Within PET-MAD-S 1.6 (machine-learned potential), Ru2SrO6 in P-31m is found to have a volume of 13.6 Å³ per atom.